Simulation summary

r²SCAN run on Pd3Bi2S2 in No. 12 finished: atomic volume = 21.3 Å³/atom
DD-RSH-CAM with spin-orbit coupling run on defect chalcopyrite ZnGa2Se4 finished: calculated smallest vertical gap relative to the band gap Eg, both from DD-RSH-CAM = 0.00 eV